DFT-LDA run on Sc4SnBiTe2 in P2/m finished: density of states within about 0.2 eV of the Fermi energy = 0.372 states/eV per atom
DFT-LDA run on PuGa in I4/mmm, No. 139, +1.5% uniaxial strain parallel to [110] (remark: doubtful: it relaxed to a cell whose proportions differ from the given one's by over 8%) finished: density of states within about 0.2 eV of the Fermi energy = 1.957 states/eV per atom, DOS spin polarization near E_F = 60.61 %, largest local magnetic moment (spin contribution) = 4.627 Bohr magnetons, strain energy per atom = 1.356 meV/atom, uniaxial stress (+ tensile, − compressive) = 1.361 GPa
DFT-LDA run on ordered Nb2W2.5Mo0.5 in P4/mmm, No. 123 finished: density of states within about 0.2 eV of the Fermi energy = 0.505 states/eV per atom
GGA-PBEsol run on delta′-dititanium nitride in I4_1/amd, No. 141, +1.2% uniaxial strain parallel to [001] finished: density of states within about 0.2 eV of the Fermi energy = 0.404 states/eV per atom, strain energy per atom = 1.419 meV/atom, uniaxial stress (+ tensile, − compressive) = 3.307 GPa
GGA-PBEsol run on TaMo6Cr in Cmmm, No. 65 finished: density of states within about 0.2 eV of the Fermi energy = 0.608 states/eV per atom, Voigt–Reuss–Hill shear modulus = 119.6 GPa, polycrystalline Young's modulus (Hill) = 312.3 GPa, ν_VRH = 0.306, longitudinal wave speed c_L in a polycrystal = 6.207 km s⁻¹, aggregate shear-wave velocity V_S = 3.283 km s⁻¹
r²SCAN run on MnPd in P4/mmm, No. 123 (remark: not the ground state) finished: density of states within about 0.2 eV of the Fermi energy = 0.378 states/eV per atom, Fermi velocity averaged over the Fermi surface = 7.107 10⁵ m/s, DOS spin polarization near E_F = -23.00 %, largest local magnetic moment (spin contribution) = 4.144 Bohr magnetons [expt.: MnPd (CuAuI type, P4/mmm): ordered moment = 4.4 μB (for Mn, 298 K, neutron diffraction)]
GGA-PBEsol run on NbRu2Li in Fm-3m, No. 225, fixed NbRu2Zn cell finished: density of states within about 0.2 eV of the Fermi energy = 0.886 states/eV per atom, Fermi velocity averaged over the Fermi surface = 3.652 10⁵ m/s, Voigt–Reuss–Hill shear modulus = 61.57 GPa, polycrystalline Young's modulus (Hill) = 164.7 GPa, stiffness matrix element C11 = 253.2 GPa, stiffness matrix element C12 = 126.8 GPa
HSEsol run on Au2GaSn2 in Cmc2_1, No. 36 finished: density of states within about 0.2 eV of the Fermi energy = 0.216 states/eV per atom
mBEEF run on BaGe5 in P6/mmm (remark: doubtful) finished: density of states within about 0.2 eV of the Fermi energy = 0.307 states/eV per atom
DFT-LDA run on Ru7Co in Fm-3m, No. 225, -0.8% (001) biaxial strain finished: density of states within about 0.2 eV of the Fermi energy = 1.012 states/eV per atom, strain energy per atom = 3.162 meV/atom, average in-plane stress (σ_xx + σ_yy)/2 (tensile > 0) = -4.809 GPa
r²SCAN run on tetragonal dimolybdenum boride, (001) plane strained biaxially by +1%, remaining dimensions unchanged finished: density of states within about 0.2 eV of the Fermi energy = 0.671 states/eV per atom, strain energy per atom = 5.178 meV/atom, average in-plane stress (σ_xx + σ_yy)/2 (tensile > 0) = 6.652 GPa
HSE run on Rh2CoAl2 in I4/mmm, No. 139 (remark: doubtful: the cell isn't fully relaxed) finished: density of states within about 0.2 eV of the Fermi energy = 0.111 states/eV per atom, DOS spin polarization near E_F = 79.36 %, largest local magnetic moment (spin contribution) = 2.424 Bohr magnetons
MS2 run on Zr4WN5 in R-3m, No. 166 finished: density of states within about 0.2 eV of the Fermi energy = 0.398 states/eV per atom
HSE run on CrPt4AuP in P4/mmm, No. 123, fixed CrPt4CoP cell finished: density of states within about 0.2 eV of the Fermi energy = 0.370 states/eV per atom, DOS spin polarization near E_F = 62.32 %, largest local magnetic moment (spin contribution) = 3.847 Bohr magnetons
WC run on ZrTe in P-6m2 finished: density of states within about 0.2 eV of the Fermi energy = 0.168 states/eV per atom, Fermi velocity averaged over the Fermi surface = 2.631 10⁵ m/s
r²SCAN run on V5Ga4 in I4/mmm, No. 139, (001) plane strained biaxially by +2.25%, remaining dimensions unchanged finished: density of states within about 0.2 eV of the Fermi energy = 0.502 states/eV per atom, average in-plane stress (σ_xx + σ_yy)/2 (tensile > 0) = 6.261 GPa
GGA-PBEsol run on Pd2CoNi4 in Imm2, No. 44 finished: density of states within about 0.2 eV of the Fermi energy = 1.347 states/eV per atom, DOS spin polarization near E_F = -77.15 %, largest local magnetic moment (spin contribution) = 1.892 Bohr magnetons
GGA-PBEsol run on RhPt5Cu4 in P4/mmm, No. 123 finished: density of states within about 0.2 eV of the Fermi energy = 1.158 states/eV per atom, Voigt–Reuss–Hill shear modulus = 77.99 GPa, polycrystalline Young's modulus (Hill) = 210.9 GPa, stiffness matrix element C11 = 373.6 GPa, stiffness matrix element C12 = 163.4 GPa, stiffness matrix element C13 = 203.9 GPa
r²SCAN run on Gd2MoO2 in I4/mmm, +2% uniaxial strain along [001] finished: density of states within about 0.2 eV of the Fermi energy = 0.138 states/eV per atom, DOS spin polarization near E_F = -52.98 %, largest local magnetic moment (spin contribution) = 6.784 Bohr magnetons
r2SCAN+rVV10+SOC run on TiNb3C2P2 in P3m1, No. 156 finished: density of states within about 0.2 eV of the Fermi energy = 0.268 states/eV per atom
r2SCAN+rVV10 run on IrPt4Ni3 in I4/mmm, No. 139 finished: density of states within about 0.2 eV of the Fermi energy = 1.076 states/eV per atom, DOS spin polarization near E_F = -46.53 %, largest local magnetic moment (spin contribution) = 0.916 Bohr magnetons
r²SCAN run on Cr2Fe3Co2 in Cm (remark: doubtful: it relaxed to a cell whose proportions differ from the given one's by over 8%) finished: density of states within about 0.2 eV of the Fermi energy = 0.873 states/eV per atom, DOS spin polarization near E_F = -1.71 %, largest local magnetic moment (spin contribution) = 2.796 Bohr magnetons
GGA-PBEsol run on Cs2KVBr6 in Fm-3m, No. 225, fixed Cs2KVCl6 cell (remark: doubtful: the average over energy may be far from the value at the Fermi level itself, and can even change the other way) finished: density of states within about 0.2 eV of the Fermi energy = 0.681 states/eV per atom
optB86b-vdW run on Ba2C2Br in C2/c finished: density of states within about 0.2 eV of the Fermi energy = 0.415 states/eV per atom